Computed values

crystal & symmetry & functional & remark & formation energy [eV/atom] & expt. \\
\hline
AuSnAs & R3m & HSE06 & doubtful: it includes the strain energy of another functional's geometry & -0.1 & - \\
LiCuS & F$\bar{4}$3m & SG4 & - & -0.7 & - \\
HgN$_{2}$ & C2/m & PBEsol & - & 0.1 & - \\
AuSbS$_{2}$ & Pm & r2SCAN+D3(BJ) & - & -0.1 & - \\
ordered Cs$_{0.4}$Na$_{0.6}$H & C2/m & optB88-vdW & doubtful: it includes the strain energy of another functional's geometry & -0.3 & - \\
orthorhombic GeS & - & r2SCAN-L & doubtful: it includes the strain energy of another functional's geometry & -0.3 & formation enthalpy -69 kJ/mol (orthorhombic) \\
BaAu3Si & Pm-3m & PBEsol & - & -0.5 & - \\
Li2LaInTe4 & P2/m & PBEsol & - & -0.9 & - \\